Compound  Space group  Theory  DOS near E_F (about ±0.4 eV) [states/eV per atom]
ZrSc7Bi4  I-42m  HSE06  0.619
rock-salt titanium mononitride  #225  WC  0.413